r2SCAN+rVV10 run on Ce-alloyed polar Pca2₁ Hf₀.₅Zr₀.₅O₂ with Ce on 12.5% of cation sites, epitaxially strained to the (001) plane of the polar phase at 0% biaxial strain, in its own lowest-energy orientation, single Hf₁₄Zr₁₄Ce₄O₆₄ SQS finished: effective coordination number (ECN) of Ce = 6.8, average bond distance of Ce to its bonded neighbors = 2.270 Å, effective coordination number (ECN) of Hf = 6.8, average bond distance of Hf to its bonded neighbors = 2.137 Å, effective coordination number (ECN) of Zr = 6.7, average bond distance of Zr to its bonded neighbors = 2.149 Å